Computed values

compound & space group & system & functional & remark & surface formation energy with respect to the bulk and H2 molecules [J/m2] \\
\hline
diamond-cubic germanium (001) & - & 7.1 Å film, hydrogen-capped & DFT (LDA) & - & 0.264 \\
ordered Si0.5Ge0.5 (11-20) & R-3m & 4.0 Å film, hydrogen-capped & DFT (LDA) & doubtful: it includes the strain energy of another functional's geometry & 0.096 \\